Simulation summary

## alpha-aluminum oxide, hydrogen-calcium pair (H<sub>i</sub>–Ca<sub>Al</sub>), charge -1, spin 1/2, about C1 symmetry, nucleus: O with 4 Al at 1.86 to 2.01 Å and 1 H at 2.01 Å, 2.01 Å from the atom with the most spin
r2SCAN on HSE06 geometries results
remark: this charge is never the stable one; in a test radical the isotropic part was over 25% off the all-electron value
¹⁷O hyperfine coupling (A<sub>xx</sub> + A<sub>yy</sub> + A<sub>zz</sub>)/3: -45.6 MHz
¹⁷O anisotropic HFCC A<sub>aniso</sub> (A∥ = A<sub>iso</sub> + 2A_aniso): -10.3 MHz

## baddeleyite-type hafnia, indium-indium pair (InHf–InHf), charge -1, spin 1/2, about C1 symmetry, nucleus: O with 2 Hf at 2.01 to 2.13 Å and 1 In at 2.11 Å, 2.78 Å from the atom with the most spin
r2SCAN on HSE06 geometries results
remark: this charge is never the stable one; in a test radical the isotropic part was over 25% off the all-electron value
¹⁷O hyperfine coupling (A<sub>xx</sub> + A<sub>yy</sub> + A<sub>zz</sub>)/3: -13.1 MHz
¹⁷O anisotropic HFCC A<sub>aniso</sub> (A∥ = A<sub>iso</sub> + 2A_aniso): -10.8 MHz

## monoclinic ZrO2 in P21/c, C on O's site next to Mg on Zr's site, charge 0, spin 1, on the O site with 3 Zr at a mean 2.09 Å, about C1 symmetry, nucleus: O with 3 Zr at 2.15 to 2.21 Å and 1 Mg at 2.27 Å, 2.7 Å from the atom with the most spin
PBEsol on HSE06 geometries results
¹⁷O hyperfine coupling (A<sub>xx</sub> + A<sub>yy</sub> + A<sub>zz</sub>)/3: -8.20 MHz
¹⁷O anisotropic HFCC A<sub>aniso</sub> (A∥ = A<sub>iso</sub> + 2A_aniso): -2.23 MHz
electric quadrupole interaction constant eQV_zz/h of O-17: 0.80 MHz
local spin population from Voronoi analysis: 0.041 electrons

## HZO in Pc, vacancy-tungsten pair (VO–WHf), polar orthorhombic phase, Hf and Zr in alternate (001) planes, charge 0, spin 1, on the O site with 2 Hf and 2 Zr at a mean 2.19 Å, about C1 symmetry, nucleus: O with 1 W at 2.07 Å, 1 Hf at 2.12 Å and 1 Zr at 2.12 Å, 2.07 Å from the atom with the most spin
r2SCAN on HSE06 geometries results
remark: in a test radical the isotropic part was over 25% off the all-electron value
¹⁷O hyperfine coupling (A<sub>xx</sub> + A<sub>yy</sub> + A<sub>zz</sub>)/3: -2.63 MHz
¹⁷O anisotropic HFCC A<sub>aniso</sub> (A∥ = A<sub>iso</sub> + 2A_aniso): 1.84 MHz

## beta-gallium(III) oxide in C2/m, sulfur-lithium pair (SO–LiGa), charge -1, spin 1/2, on the Ga site with 4 O at a mean 1.84 Å and the O site with 3 Ga at a mean 1.91 Å, about Cs symmetry, nucleus: O with 3 Ga at 1.83 to 1.95 Å, 2.96 Å from the atom with the most spin, mean of 2 alike
r2SCAN on HSE06 geometries results
remark: this charge is never the stable one; in a test radical the isotropic part was over 25% off the all-electron value
¹⁷O hyperfine coupling (A<sub>xx</sub> + A<sub>yy</sub> + A<sub>zz</sub>)/3: -9.10 MHz
¹⁷O anisotropic HFCC A<sub>aniso</sub> (A∥ = A<sub>iso</sub> + 2A_aniso): -4.66 MHz